Calculated properties

## Ru3Ga2Al, (010) film, about 13 Å thick ({110} on the underlying cubic axes), with Si for the outermost Ga
DFT-HSE06 results
DOS near EF (about ±0.2 eV): 0.406 states/eV per atom

## Ba7Sb4O (010) surface (C2/m), 8.5 Å slab
HLE16 results
electron affinity: 2.25 eV

## intermetallic YZn4Ga2 (110) surface (Cmmm), 7.7 Å slab
DFT-r2SCAN results
mean nearest-neighbour distance: 2.576 Å
slab thickness d between the centres of the outermost atoms: 7.064 Å
minimum atomic pair distance r_min: 2.435 Å

## intermetallic PtNi3Cu2Al4 (P3m1)
HISS results
DOS near EF (about ±0.2 eV): 0.364 states/eV per atom

## Zr3Ta2C5 (zirconium tantalum carbide) (C2/m), (100) face, 18.7 Å slab
TM results
remark: doubtful: it includes the strain energy of another functional's geometry
γ_surf: 4.41 J m⁻²

## Pb3Sn2S3Se2 (I4mm), (110) surface, 8.9 Å film
DFT-r2SCAN results
VBM depth below vacuum: 4.33 eV

## intermetallic Ru5Pt3 (C2/m)
DFT-PBEsol results
E_f: 0.05 eV per atom

## ScAsTe (Pnma)
DFT-r2SCAN results
E_f: -1.12 eV per atom

## SnHgS2 (P3m1), Bi substituting for S (site 1 of 2), 1 in 18
optB86b-vdW results
remark: doubtful
net magnetic moment of the simulation cell (spin only): 0.480 μ_B
maximum atom-resolved spin moment: 0.133 μ_B

## CaMgAsO4F (C2/c), Sb_As, substitution level 1/4
DFT-HSE06 results
a: 6.788 Å
b lattice parameter: 9.016 Å
unit-cell parameter c: 7.192 Å
average distance from the dopant site to its 4 nearest neighbors: 1.861 Å
relative change in volume per atom: 2.368 %

## AlBNP (Pmc2_1), B_Al[0], vs. pure elements, 64 atoms/cell
MACE-MPA-0+D3(BJ) (machine-learned potential) results
formation energy E_f: 1.85 eV

## Bi8Se5Cl (Cm), near pair
DFT (LDA) results
remark: doubtful: it includes the strain energy of another functional's geometry
pair interaction energy (negative = attractive): -0.041 eV

## CuSO4, Cl substituting for O (1-fold site) in a sheet, 1 in 16
DFT-r2SCAN results
remark: not the ground state
a: 4.496 Å
b lattice parameter: 7.294 Å
thickness d from the bottommost to the topmost atom: 5.007 Å
d_avg (doped site to nearest atom): 2.015 Å
per-atom area change ΔA/A0: 2.352 %

## RhAl6Ge2 (rhodium aluminum germanide) (P31m), V_Al[0] (11-fold site), 54-atom simulation cell
DFT-r2SCAN results
DOS near EF (about ±0.4 eV): 0.212 states/eV per atom

## intermetallic Ti3Ta2NbRu6 (I4/mmm), V_Ti[0] (site 1 of 2), vs. pure elements, 24 atoms/cell
DFT-HSE06 results
remark: doubtful: it includes the strain energy of another functional's geometry
formation energy E_f: 1.80 eV

## intermetallic CoRhCu2Al4 (Cmm2)
DFT-r2SCAN results
DOS near EF (about ±0.4 eV): 0.130 states/eV per atom
enthalpy of mixing ΔH_mix from the Cmme end members RhCuAl2 and CoCuAl2: 9.780 meV/atom

## intermetallic Zr2Co2Al (010) surface (Immm), 13.0 Å slab
DFT-PBEsol results
DOS near EF (about ±0.2 eV): 0.867 states/eV per atom

## Ti6ZnTe2 (titanium zinc telluride) (P-62m), V_Ti[0] (11-fold site), vs. pure elements, 27 atoms/cell
PET-MAD-S 1.6 (machine-learned potential) results
formation energy E_f: 1.60 eV

## Y2InAlN4 (Pm), neutral Y vacancy (site 1 of 2), 32-atom cell
GW (G₀W₀@HSE06) results
remark: doubtful
calculated widest band gap in the vicinity of the Fermi level: 1.380 eV
calculated ε(lowest unoccupied) − ε(highest occupied): 1.380 eV

## 1T-niobium ditelluride (P-3m1), Pb_Nb, doped with 25% lead
HSE06+D3(BJ) results
DOS near EF (about ±0.4 eV): 0.349 states/eV per atom

## BaTiV2O8 (barium titanium vanadium oxide) (C2/m), N_O (site 1 of 3), substitution level 1/32
DFT-HSE06 results
calculated widest band gap in the vicinity of the Fermi level: 2.120 eV
calculated ε(lowest unoccupied) − ε(highest occupied): 2.120 eV
net magnetic moment of the simulation cell (spin only): 1 μ_B
maximum atom-resolved spin moment: 0.634 μ_B

## Fe5B2Si (Fmmm), Al_Si, substitution level 1/4
DFT-PBEsol results
DOS near EF (about ±0.4 eV): 0.902 states/eV per atom
spin polarisation in the vicinity of the Fermi level: -40.54 %
net magnetic moment of the simulation cell (spin only): 31.24 μ_B
maximum atom-resolved spin moment: 1.895 μ_B

## Ta2WMn (P4/mmm), (110) surface, 8.8 Å film
WC results
DOS near EF (about ±0.2 eV): 0.891 states/eV per atom

## Ba2NbIrO6 (barium niobium iridium oxide) (Fm-3m), Rb_Ba, substitution level 1/6
SevenNet-l3i5 (machine-learned potential) results
energy of substitution: 2.44 eV